Simulation summary

r²SCAN gives Co$_3$Ge$_4$ (space group I4$_1$22, no. 98) a volume of 14 Å³/atom.